First-principles data

formula  symmetry  system  functional  remark  result  expt.
InGaAs$_{2}$  P3m1, trigonal  (11$\bar{2}$0)-oriented surface, 8.4 Å slab  DFT-PBE  -  E$_{surf}$ 0.38 J/m2  -
FeNi  P$\bar{6}$m2, hexagonal  (11$\bar{2}$0)-oriented surface, 6.3 Å slab  vdW-DF-C09  doubtful: it includes the strain energy of another functional's geometry  E$_{surf}$ 3.08 J/m2  -
cobalt(II) iodide (CoI$_{2}$)  P$\bar{3}$m1, trigonal  two-dimensional (2D) nanosheet, 4-layer slab  rev-vdW-DF2  -  N(E) within ~0.2 eV of E$_{F}$ 0.852 states/eV per atom; spin polarisation near the Fermi level 97.80 %; highest spin magnetic moment among all atomic sites 0.905 μB  -
Ge$_{3}$Si$_{5}$  Pm, monoclinic  -  hybrid DFT (HSE06)  -  calculated max. energy gap near E$_{F}$ 1.008 eV; calculated energy separation between the highest filled and lowest empty states 1.008 eV  -
zinc orthostannate (Zn$_{2}$SnO$_{4}$)  Pbam, orthorhombic  -  rigid-ion Morse (force field)  -  atomic volume 11.4 Å3/atom  -
Zr4S2Se3Te3  P3m1  -  rVV10  -  lattice parameter a 3.787 angstrom; cell length c 26.36 angstrom  -
HfTi$_{5}$N$_{6}$  C2/m, monoclinic  -  MACE-MPA-0 (machine-learned potential)  without LO-TO splitting  highest-frequency Γ mode without LO–TO splitting 596 1/cm  -
orthorhombic tridymite (silica)  C222$_{1}$, orthorhombic  -  HSE06@PBE  -  calculated max. energy gap near E$_{F}$ 7.341 eV; calculated energy separation between the highest filled and lowest empty states 7.341 eV  SiO2 (phase not stated): band gap 9.0 eV (300 K)
Li$_{2}$VMoO$_{4}$  C2/m, monoclinic  (010)-oriented surface, 6.9 Å slab  DFT-PBEsol  -  net magnetization 0.05 Bohr magnetons per atom  -
BiSbSe$_{3}$  R3m, rhombohedral  two-dimensional (2D) nanosheet, 2-layer slab  PBE+D3(BJ)  -  cleavage energy 0.41 J/m2  -
tetragonal tungsten disilicide  -  (001)-oriented surface, 11.7 Å slab  DFT-PBE  -  N(E) within ~0.2 eV of E$_{F}$ 0.489 states/eV per atom  -
Nb$_{2}$VC$_{3}$  Immm, orthorhombic  -  WC  doubtful: it includes the strain energy of another functional's geometry  ΔE$_{mix}$ vs. Fm$\bar{3}$m NbC and Fm$\bar{3}$m VC 54.92 meV per atom  -